Simulation summary

compound & symmetry & functional & remark & result \\
\hline
hafnium molybdenum nitride (HfMoN$_{2}$) & P$\bar{6}$m2 & PBEsol & - & ΔH$_{f}$ -1.0 eV per atom \\
Li5Mg3 & Cmmm & LAK & - & ΔH$_{f}$ 0.0 eV per atom \\
SnSiO$_{4}$ & Cmmm & r²SCAN & - & atomic volume 10 Å3/atom \\
titanium tantalum germanide (TiTaGe$_{2}$) & P4/mmm & r²SCAN & without LO-TO splitting & highest Γ-point phonon frequency 283 cm-1 \\